Computed values

According to r2SCAN meta-GGA, S bound to the Ni vacancy in Ni$_{3}$Si (trinickel silicide) (Pm-3m) (S coordinated by 11 Ni and 1 Si, one Si displaced from its site onto the Ni sublattice, vacancy formation energy included, S from H$_{2}$S with H$_{2}$ as by-product, removed Ni referenced to elemental Ni) (remark: not checked against measurements) has a solution energy (without zero-point energy) of 2.43 eV and a solution energy (with zero-point energy) of 2.33 eV.

According to PBEsol on r2SCAN geometries, Zr on Ir's site in IrSi (Pnma) (remark: not checked against measurements; may not be converged with the cell's size) has a solution energy (against bulk Zr and bulk Ir) of 0.46 eV.

According to r2SCAN meta-GGA, Pd on V's site in VN (P-6m2) (remark: not checked against measurements) has a solution energy (against bulk Pd and bulk V) of 5.67 eV.

At the r2SCAN meta-GGA level, Ca$_{\mathrm{Hf}}$ in HfB$_{2}$ (hafnium diboride) (P6/mmm) (remark: not checked against measurements; may not be converged with the cell's size) shows a solution energy (against bulk Ca and bulk Hf) of 2.50 eV.

At the r2SCAN meta-GGA level, an additional rhodium atom in the amorphous Hf$_{2}$Si$_{2}$O$_{5}$N$_{2}$ matrix (defect charge +2, E$_{F}$ at mid-gap, mean over cells (lowest-energy site in each)) (remark: not checked against measurements; a learned potential made the glass) shows a solution energy (against bulk Rh) of 2.87 eV and a solution energy (against a free Rh atom) of -2.54 eV.

According to optB86b-vdW on r2SCAN geometries, Ti$_{\mathrm{Mo}}$ in Mo$_{3}$Al (Pm-3n) (remark: not checked against measurements) has a solution energy (against bulk Ti and bulk Mo) of -0.42 eV.

At the r2SCAN meta-GGA level, Cd on Si's site in RuSi (Pm-3m) (rich limits set by the pure elements or spontaneous vacancies, ignoring other compounds) (remark: not checked against measurements; may not be converged with the cell's size) shows a solution energy (Ru-rich, Cd from bulk Cd) of 1.67 eV and a solution energy (Si-rich, Cd from bulk Cd) of 1.94 eV.

According to DD-PBE0 on r2SCAN geometries, an additional gallium atom in the amorphous Y$_{2}$O$_{3}$ matrix (net charge 0, mean of per-cell minimum-energy sites) (remark: not checked against measurements; a learned potential made the glass; the glass settled further in some cells) has a solution energy (against a free Ga atom) of -1.00 eV.

At the optB86b-vdW on r2SCAN geometries level, Sb$_{\mathrm{Si}}$ in TaSi$_{2}$ (tantalum disilicide) (P6$_{2}$22) (Δμ$_{i}$ ≤ 0 and vacancy E$_{f}$ ≥ 0 as the only bounds on the rich limits, no limits from other compounds) (remark: not checked against measurements) shows a solution energy (Ta-rich, Sb from bulk Sb) of 1.16 eV and a solution energy (Si-rich, Sb from bulk Sb) of 1.84 eV.

At the r2SCAN+rVV10 on r2SCAN geometries level, amorphous BN (sp²-bonded) containing one interstitial Y atom (defect charge +1, E$_{F}$ at mid-gap, mean over cells (lowest-energy site in each)) (remark: not checked against measurements; the glass is a bond-switching model; the glass settled further in some cells) shows a solution energy (against bulk Y) of -2.25 eV and a solution energy (against a free Y atom) of -6.59 eV.

According to r2SCAN meta-GGA, Pt$_{\mathrm{i}}$ in Nb$_{4}$N$_{3}$ (I4/mmm) (remark: not checked against measurements) has a solution energy (against bulk Pt) of 3.89 eV.

At the PBEsol on r2SCAN geometries level, Zn$_{\mathrm{N}}$ in Ti$_{2}$AlN (P6$_{3}$/mmc) (remark: not checked against measurements) shows a solution energy (against bulk Zn and N2) of 7.66 eV.

According to r2SCAN+rVV10 on rescaled r2SCAN geometries, C bound to the V vacancy in VSi$_{2}$ (vanadium disilicide) (P6$_{2}$22) (C neighbouring 4 Si and 1 V, vacancy creation included, C from CH$_{4}$ precursor giving off H$_{2}$, V removed to its elemental phase) (remark: not checked against measurements) has a solution energy (without zero-point energy) of 6.43 eV and a solution energy (with zero-point energy from r2SCAN) of 5.87 eV.

At the r2SCAN meta-GGA level, Mo$_{\mathrm{i}}$ in Ti$_{3}$SiC$_{2}$ (titanium silicon carbide) (P6$_{3}$/mmc) (remark: not checked against measurements) shows a solution energy (against bulk Mo) of 2.09 eV.

At the r2SCAN meta-GGA level, an additional titanium atom in the amorphous Si$_{2}$N$_{2}$O matrix (defect charge +1, E$_{F}$ at mid-gap, mean over cells (lowest-energy site in each)) (remark: not checked against measurements; a learned potential made the glass; the guest binds to a flaw of the glass in some cells; the glass settled further in some cells) shows a solution energy (against bulk Ti) of -0.76 eV and a solution energy (against a free Ti atom) of -5.40 eV.

At the r2SCAN+rVV10 on r2SCAN geometries level, an extra Co atom in amorphous SiOₓ with x = 1.5 (charge 0, mean over cells' lowest sites) (remark: not checked against measurements; the glass is a bond-switching model) shows a solution energy (against bulk Co) of 2.14 eV and a solution energy (against a free Co atom) of -2.75 eV.

According to RPBE on r2SCAN geometries, Zr$_{\mathrm{Si}}$ in WSi$_{2}$ (tungsten disilicide) (I4/mmm) (remark: not checked against measurements; may not be converged with the cell's size) has a solution energy (against bulk Zr and bulk Si) of 2.20 eV.

According to DD-PBE0 on r2SCAN geometries, an additional nickel atom in the amorphous MgSiO$_{3}$ matrix (defect charge +1, E$_{F}$ at mid-gap, mean over cells (lowest-energy site in each)) (remark: not checked against measurements; a learned potential made the glass; the glass settled further in some cells) has a solution energy (against a free Ni atom) of -3.02 eV.

At the r2SCAN meta-GGA level, an additional sodium atom in the amorphous MoN matrix (geometry-optimized from the largest cavities, site average) (remark: not checked against measurements; a learned potential made the glass; the glass settled further at some sites) shows a solution energy (against bulk Na) of 0.13 eV.

According to r2SCAN meta-GGA, Au$_{\mathrm{W}}$ in WC (tungsten carbide) (P-6m2) (remark: not checked against measurements) has a solution energy (against bulk Au and bulk W) of 5.62 eV.

According to r2SCAN meta-GGA, In$_{\mathrm{Al}}$ in RhAl (rhodium aluminide) (Pm-3m) (remark: not checked against measurements) has a solution energy (against bulk In and bulk Al) of 1.93 eV.

At the r2SCAN meta-GGA level, an additional antimony atom in the amorphous ZrB$_{2}$ matrix (geometry-optimized from the largest cavities, site average) (remark: not checked against measurements; a learned potential made the glass) shows a solution energy (against bulk Sb) of 2.22 eV.

According to PBEsol on r2SCAN geometries, La$_{\mathrm{Ti}}$ in TiC (titanium carbide) (Fm-3m) (Δμ$_{i}$ ≤ 0 and vacancy E$_{f}$ ≥ 0 as the only bounds on the rich limits, no limits from other compounds) (remark: not checked against measurements) has a solution energy (Ti-rich, La from bulk La) of 6.09 eV and a solution energy (C-rich, La from bulk La) of 5.42 eV.

According to PBEsol on r2SCAN geometries, Ga$_{\mathrm{Mo}}$ in Mo$_{2}$C (dimolybdenum carbide) (Pbcn) (remark: not checked against measurements) has a solution energy (against bulk Ga and bulk Mo) of 1.80 eV.